Computed values

crystal & space group & system & theory & result \\
\hline
Lu1 S1 & Fm-3m, No. 225 & constrained to the LaS lattice & r2SCAN meta-GGA & computed band gap 0.0 eV \\
As2 B1 Ga1 & R3m, No. 160 & ε_biax = -1.5% in the (0001) plane & MACE-MPA-0+D3(BJ) (machine-learned potential) & volume 18 Å³/atom \\